Simulation summary

- ordered Sn₀.₀₆₂₅Ge₀.₀₆₂₅Si₀.₈₇₅ [P4̄m2], neutral Si_{Sn}, cell size N_atoms = 64: DFT (r2SCAN) calculated widest gap near the Fermi level 0.597 eV, calculated gap between filled and empty levels 0.597 eV
- MgNaBO₃ [C2/c]: revPBE calculated widest gap near the Fermi level 4.092 eV, calculated gap between filled and empty levels 4.092 eV
- ordered Ba₀.₅Sr₀.₅O [C2/m], La_{Sr}, biaxial ε∥ = -3.6% in (112̄0) ({110} in cubic indices), 25% La: BLYP calculated widest gap near the Fermi level 1.936 eV, calculated gap between filled and empty levels 0.000 eV
- PtK₄GeF₁₂ [P3̄m1]: PBE0@PBE calculated widest gap near the Fermi level 5.673 eV, calculated gap between filled and empty levels 5.673 eV
- ordered AlAs₀.₅Sb₀.₅ [P3m1]: HSE06@PBE calculated widest gap near the Fermi level 1.056 eV, calculated gap between filled and empty levels 1.056 eV
- T2-Al₂MgC₂: PBE0 calculated widest gap near the Fermi level 3.280 eV, calculated gap between filled and empty levels 3.280 eV
- zinc metasilicate (ZnSiO₃) [Cm]: DFT (r2SCAN) (remark: doubtful: it relaxed to a cell whose proportions differ from the given one's by over 8%) calculated widest gap near the Fermi level 1.436 eV, calculated gap between filled and empty levels 1.436 eV
- Sn₂Si₃GeN₈ [Pm]: r²SCAN+D3(BJ)-ATM calculated widest gap near the Fermi level 2.500 eV, calculated gap between filled and empty levels 2.500 eV